Compound  Case  Functional  Remark  Initial-state ΔBE(O 1s) vs. the O mean in the defect-free film [eV]  Initial-state ΔBE(O 1s) vs. the same atom without the defect [eV]
amorphous In-Ga oxide (In:Ga = 3:1)  O atom (bonded to 2 In and 1 Ga; 3.94 Å from the defect) at an O vacancy (charge 0; the missing O was bonded to 1 In and 2 Ga; nearest metals Ga at 2.0 Å, In at 2.0 Å, Ga at 2.7 Å, Ga at 3.2 Å and In at 3.5 Å)  r2SCAN  not checked against measurements; a learned potential made the glass; with the core hole its sign may differ  -0.81  0.08